hydrogenated amorphous SiC with 42 atomic percent hydrogen (simulated as Si40C44H60), one triplet O2 molecule, static structure, most stable location in one simulation box, center-to-nearest-atom distance in undisturbed glass: 2.45 Å, shortest contact: O···H 2.41 Å by r2SCAN+rVV10 (remark: the glass is a bond-switching model; the search can miss sites where the gas takes an electron or reacts) -> harmonic vibrational frequency of the guest's highest mode with the glass atoms frozen 1600 cm-1, 2nd highest harmonic vibrational wavenumber of the guest in the rigid glass 120 cm-1, harmonic vibrational frequency of the guest's 3rd highest mode with the glass atoms frozen 110 cm-1, harmonic vibrational frequency of the guest's 4th highest mode with the glass atoms frozen 80 cm-1, harmonic vibrational frequency of the guest's 5th highest mode with the glass atoms frozen 60 cm-1, harmonic vibrational frequency of the guest's 6th highest mode with the glass atoms frozen 40 cm-1
amorphous organosilicate dielectric (SiCOH) averaging 0.67 methyl groups per silicon atom (simulated as Si27C18O45H54), one Xe atom, transition-state structure in one cell's limiting constriction, whose centre lies 1.8 Å from the nearest atom of the undistorted network, shortest contact 2.89 Å from guest Xe to host H by r2SCAN+rVV10 (remark: the glass is a bond-switching model; the top is approximate, as no saddle converged) -> harmonic vibrational frequency of the guest's highest mode with the glass atoms frozen 70 cm-1, 2nd highest harmonic vibrational wavenumber of the guest in the rigid glass 60 cm-1